- α-cristobalite SiO2(101) with 4.9 F per nm², etch step (*O)3SiF + CF2(g) → (*O)2SiF-CF2-*O (CF2 inserting into the Si-O back bond), 1.63 nm² cell: rev-vdW-DF2//r2SCAN+rVV10 (remark: not checked against measurements) energy of adsorption before reaction (negative = favourable) -0.20 eV, energy of reaction (infinitely separated reactants to product) -0.65 eV
- chlorine-passivated (2×1) reconstruction of the silicon (001) surface, outside the reaction site, reaction AsH3(g) → AsH2* + H* (dissociative adsorption) at the two atoms of one dimer (bare Si and bare Si), lateral cell area of 2.36 nm²: rev-vdW-DF2//r2SCAN+rVV10 (remark: not checked against measurements) ΔE_ads before reaction (negative if bound) -1.05 eV, E_rxn (product vs. separated reactants) -2.43 eV
- hydroxylated α-Al2O3(1-102), with 4.1 terminal OH and 4.1 bridging OH per nm², reaction O-H* + HfCl4 → O-HfCl3* + HCl (first ligand exchange), 1.22 nm² cell: HSE06-D3(BJ)//r2SCAN+rVV10 (remark: not checked against measurements) ΔE_ads before reaction (negative if bound) -3.28 eV, reaction energy from separated reactants to separated products -2.17 eV, energy of reaction from isolated reactants to isolated products, at the best site identified -2.31 eV, product-complex energy relative to the separated reactants (products adsorbed, not yet desorbed) -2.52 eV, energy of desorption of the gaseous product 0.35 eV
- β-Si3N4(0001) with 6.0 NH2 and 6.0 NH per nm², reaction N-SiHCl2* + NH3 → N-SiHCl(NH2)* + HCl (co-reactant's ligand exchange; following N-H* + SiHCl3 → N-SiHCl2* + HCl; the grafted Si is bonded to one NH of the surface), 1.50 nm² cell: HSE06-D3(BJ)//r2SCAN+rVV10 (remark: not checked against measurements) ΔE_ads before reaction (negative if bound) -0.43 eV, reaction energy from separated reactants to separated products 0.51 eV, energy of reaction from isolated reactants to isolated products, at the best site identified 0.45 eV, product-complex energy relative to the separated reactants (products adsorbed, not yet desorbed) 0.05 eV, energy of desorption of the gaseous product 0.46 eV
- (111)-oriented germanium in which every top surface atom carries one H atom, etch step (*Ge)SiHF2 + HCl(g) → *GeH + SiHClF2(g) (HCl breaking the last Si-Ge back bond), 1.25 nm² slab model: r2SCAN+rVV10 (remark: not checked against measurements) energy of adsorption before reaction (negative = favourable) -0.19 eV, reaction energy from separated reactants to separated products -0.74 eV, adsorbed product complex energy with respect to the isolated reactants -0.92 eV, desorption energy E_des of the volatile product 0.18 eV